Simulation summary

r2SCAN meta-GGA run on Fe2Ir [Cmcm] (remark: not the ground state) finished: density of states within about 0.2 eV of the Fermi level = 1.435 states/eV per atom, spin polarisation near the Fermi level = -15.92 %, largest spin moment on one atom = 2.735 μB